{"formula": "amorphous In-Ga oxide (In:Ga = 2:1)", "case": "O atom (bonded to 2 In and 1 Ga; 3.67 Å from the defect) at an O vacancy (charge +2; the missing O was bonded to 2 In and 2 Ga; nearest metals In at 2.1 Å, Ga at 2.2 Å, In at 2.2 Å, Ga at 2.5 Å and Ga at 3.7 Å)", "xc": "r2SCAN meta-GGA", "remark": "not checked against measurements; a learned potential made the glass; without the cell's charged background, about 0.2 eV higher per unit of positive charge; with the core hole its sign may differ", "initial-state O 1s binding-energy shift (relative to its element's mean in the defect-free film) [eV]": -0.09, "initial-state O 1s binding-energy shift (relative to the same atom without the defect) [eV]": 0.16}
{"formula": "initially bare GaAs(110), after adsorbing 4.4 F per nm²", "case": "removal of one surface atom as GaF(g), 1.35 nm² cell", "xc": "RPBE//r2SCAN+rVV10", "remark": "not checked against measurements; a rebuilt layer, which a real surface needn't reach; an upper bound", "removal energy (at the easiest site found, with any ligands taken from the surface) [eV]": 1.97}
{"formula": "amorphous In-Ga-Zn-O (In:Ga:Zn = 2:1:3)", "case": "Zn atom (with a share of the trapped electrons; neighbours O at 2.00, 2.06 and 2.16 Å; nearest metal Ga at 2.45 Å; 2.4 Å from the defect) at an O vacancy holding one H (charge -1; as H on metal; the missing O was bonded to 2 In and 2 Zn; nearest metals In at 2.2 Å, In at 2.3 Å, Zn at 2.4 Å, Ga at 2.9 Å and Zn at 3.0 Å)", "xc": "HSE06 on r2SCAN geometries", "remark": "such values missed their lab check; a learned potential made the glass; it may ionize in a larger cell; metals trap two of the electrons, and in HSE06 such forms are almost never as stable as charge +1", "quadrupole coupling C_Q of ⁶⁷Zn [MHz]": -20.7, "field-gradient asymmetry η": 0.58}
{"formula": "P-stacked heterobilayer of GaSe-structured InS over ZrSe2 with the AbC AbbA stacking sequence", "case": "anion positions in capital letters, lowest plane first, strained to remove the lattice mismatch", "xc": "HSE06-D3(BJ) on r2SCAN+rVV10 geometries", "remark": "not checked against measurements", "electrostatic potential step (vacuum above minus below) [mV]": -14.3}
{"formula": "AlN(0001), with three F for every four top Al atoms", "case": "surface Al atom (bonded to 3 N and F; 1.8 Å below the adsorbate-free surface's top heavy atom) beside intact adsorbed HCl, coverage 1.00 per nm²", "xc": "r2SCAN ΔSCF on r2SCAN+rVV10 geometries", "remark": "its lab check passed, but had no case like this; the slab has an unscreened polarization field; the slab's own field lowers the top's lines by roughly 0.55 eV against the substrate's; at best metastable, as a reacted form is lower; a bond of the surface opens", "core-level Al 2p3/2 binding-energy shift (relative to the substrate's own line) [eV]": 1.10, "initial-state part of the Al 2p3/2 shift (relative to the substrate's own line) [eV]": 0.83}
{"formula": "splitting of surface-bound Ta(CH3O)3(NH2) into surface-bound Ta(CH3O)2(NH2) and CH3O on the nitrogen-terminated (10-11) face of the epsilon phase of TaN", "xc": "r2SCAN+rVV10//rev-vdW-DF2", "remark": "this method puts whole depositions too far uphill", "reaction energy (each species adsorbed separately) [eV]": -0.25}
{"formula": "reaction 22 HfSi(s) + Hf(CH3)2Cp2(g) → 11 HfSi2(s) + 12 HfC(s) + 8 H2(g)", "xc": "r2SCAN+rVV10//rev-vdW-DF2", "remark": "this method missed its lab check, putting depositions too far uphill", "electronic reaction energy [eV]": -5.79, "reaction free energy with each gas at 1 bar (200 °C) [eV]": -11.48, "reaction free energy with each gas at 1 bar (300 °C) [eV]": -12.23, "reaction free energy with each gas at 1 bar (400 °C) [eV]": -13.04}
{"formula": "α-quartz SiO2", "sg": "P3221", "case": "Ir on Si's site, charge -1, spin 1, about C2 symmetry, nucleus: O with 2 Si at 1.59 to 1.61 Å, 4.35 Å from the atom with the most spin, mean of 2 alike", "xc": "PBEsol on HSE06 geometries", "isotropic ¹⁷O hyperfine coupling a [MHz]": -0.93, "axial ¹⁷O hyperfine coupling b (A∥ = a + 2b) [MHz]": -0.21, "quadrupole coupling eQVzz/h of ¹⁷O [MHz]": -5.02, "net spin on the atom (in its Voronoi cell) [electrons]": 0.003}
{"formula": "CO on C(111):H (diamond, one H per topmost C)", "case": "intact molecule, surface coverage 1.14 nm^-2", "xc": "r2SCAN+rVV10", "shortest nonbonded distance from adsorbate C to surface H [Å]": 2.82, "largest change in C-O bond length on adsorption [Å]": 0.000}
{"formula": "the reaction (CH3)3CNH2* → (CH3)3CNH* + H* on Mo(110) precovered with 8.0 Cl per nm²", "case": "1.12 nm² cell", "xc": "r2SCAN+rVV10//rev-vdW-DF2", "remark": "the same calculation in rev-vdW-DF2 missed its lab check on clean surfaces' barriers; the layer rearranges into a higher form than its reference, and a lower one may exist", "activation barrier from the adsorbed reactant [eV]": 1.08, "energy of the transition state relative to the gas-phase reactant [eV]": 0.71, "energy of the transition state less that on the clean surface, both relative to the gas [eV]": 1.52}
{"formula": "bcc Fe", "sg": "Im-3m", "case": "substitutional Re (Re_Fe)", "xc": "RPBE", "local moment on the solute [μB]": -0.5, "change in the total moment from the defect [μB]": -2.0}
{"formula": "adsorbate-free Al(111) surface", "case": "ordered monolayer of the thiol C6H5F9S (R-SH → RS* + ½ H2, R = 1H,1H,2H,2H-perfluorohexyl), 2.9 molecules/nm², 1 per cell", "xc": "optB88-vdW on rev-vdW-DF2 geometries", "remark": "not checked against measurements; noisy by about 0.05 eV", "work function of the uncoated surface [eV]": 4.20}
{"formula": "BH2F* → BHF* + H* on Rh(100)", "xc": "harmonic transition-state theory on r2SCAN+rVV10//rev-vdW-DF2", "remark": "the same calculation in rev-vdW-DF2 missed its lab check on barriers; no saddle, as the path falls straight to the products; further bonds break past the saddle", "log10 of the forward rate constant in s⁻¹ (200 °C)": 12.2, "log10 of the forward rate constant in s⁻¹ (300 °C)": 12.2, "log10 of the forward rate constant in s⁻¹ (400 °C)": 12.2, "log10 of the backward rate constant in s⁻¹ (300 °C, per site at unit coverages)": -1.5, "log10 of the reaction probability per collision from the gas (300 °C)": -0.5}
{"formula": "amorphous In-Ga-Zn oxide (In:Ga:Zn = 5:1:6)", "case": "O atom (bonded to 2 In and 1 Zn; to 2 In and 2 Zn without the defect; 2.73 Å from the defect) at an O vacancy holding one H (charge +1; as H on metal; the missing O was bonded to 3 In and 1 Zn; nearest metals Zn at 2.0 Å, In at 2.3 Å, In at 2.4 Å, In at 2.8 Å and In at 2.8 Å)", "xc": "LAK on r2SCAN geometries", "remark": "such values missed their lab check; a learned potential made the glass", "quadrupole coupling C_Q of ¹⁷O [MHz]": 4.63}
{"formula": "interstitially incorporated Pt in amorphous TaC", "case": "optimized from starting points in the largest free-volume pockets, avg. over sites", "xc": "r2SCAN meta-GGA", "remark": "a learned potential made the glass", "Bader charge of Pt (at the easiest hop's saddle) [e]": -0.55, "Bader volume of Pt (at the easiest hop's saddle) [Å³]": 19.2, "magnetic moment of Pt (at the easiest hop's saddle) [μB]": 0, "distance from Pt to its nearest atom (at the easiest hop's saddle) [Å]": 2.14}
{"formula": "subsurface O_i beneath Si/Ti-terminated TiSi(210)", "case": "axes b < c < a, the most weakly bound atom of an adsorbed layer of 5.1 O atoms/nm² (5 per cell), with the others left on the surface, most stable site 2.15 to 4.3 Å deep", "xc": "rev-vdW-DF2", "height of O above the clean surface's top atoms [Å]": -4.08, "distance from O to the nearest Ti [Å]": 1.98, "distance from O to the nearest Si [Å]": 2.38, "distance from O to the nearest other O of the layer [Å]": 4.85, "Bader charge of O [e]": -1.30}